Crystal; Space group; System; Functional; Result
SrHOI; P63mc; -; HSE06; calculated E_g 4.64 eV
NbMo4Si; Amm2; -; r2SCAN; "density of states within about 0.4 eV of the Fermi energy 0.735 states/eV per atom; highest phonon frequency at q = 0 for the cell used in the calculation 308.3 cm-1; ΔE_mix vs. Cmmm Nb5Si and Cmmm Mo5Si -25.16 meV per atom"
LiNbO2; P63/mmc; -2% biaxial strain in the (10-10) plane; PET-OMat-S+D3(BJ) (machine-learned potential); min. optical phonon freq. at Γ (imag. as negative) 73.81 cm-1
Ga3Al2PAs4; R3m; under uniaxial strain of -2.4% in the [11-20] direction, other dimensions fixed; PBEsol+D3(BJ); calculated E_g^dir 1.027 eV
SnSi5; I-4m2; -; PBEsol; volume 22.1 Å³ per atom
CsLi2AsBr6; R-3; -; LDA; hole effective mass m_h* harmonically averaged over directions 2.171 m_0
Zr2W; C2/m; -; LDA; density of states within about 0.2 eV of the Fermi energy 1.256 states/eV per atom
NaBeAs; P4/nmm; -; r2SCAN+D3(BJ)-ATM; calculated E_g 1.79 eV
trigonal barium disilicide; -; uniaxial strain ∥ [0001]: +1.2%; r2SCAN; min. optical phonon freq. at Γ (imag. as negative) 135.3 cm-1
LaNiZnAl; R3m; -; PET-OMat-S (machine-learned potential); bulk modulus B 71 GPa
Ni2In3; P-3m1; (11-20) in-plane biaxial strain of -1%; PBEsol; calculated E_g 0.00 eV
Ga3NAs2; P3m1; (10-10) in-plane biaxial strain of +1.2%; MS-PBEl; "density of states within about 0.2 eV of the Fermi energy 0.095 states/eV per atom; strain energy E_s 2.415 meV per atom; average in-plane stress (tensile positive) 1.565 GPa"